Calculated properties

* amorphous InGaZnO_x (In/Ga/Zn molar ratio 4/1/1), O atom (bonded to 4 In; 2.74 Å from the defect) at an O vacancy holding one H (charge -1; as H on metal; the missing O was bonded to 4 In; nearest metals In at 1.8 Å, In at 2.0 Å, In at 2.6 Å, In at 2.8 Å and In at 3.4 Å): r²SCAN (remark: such values missed their lab check; a learned potential made the glass; it may ionize in a larger cell; metals trap two of the electrons, and in HSE06 such forms are almost never as stable as charge +1) C_Q(¹⁷O) -3.51 MHz, EFG asymmetry parameter η 0.69
* clean Si(001)-2×1, with its top layer of Sb, neutral Sb atom on Si's site, 2.36 nm² cell: r²SCAN+rVV10 (remark: this method missed its lab check) segregation energy to the 2nd atomic layer from the 9th (negative = energetically favored) -0.20 eV, energy of the atom in the third layer between the dimer rows relative to the ninth layer -0.04 eV, segregation energy to the 4th atomic layer from the 9th, between the dimer rows (negative = energetically favored) -0.06 eV, energy change on moving the atom from the ninth to the fourth layer, beneath a dimer row 0.09 eV, energy of the atom in the sixth layer relative to the ninth layer -0.01 eV